Ta₂FePd in No. 123; r²SCAN; heat of formation -0.11 eV/atom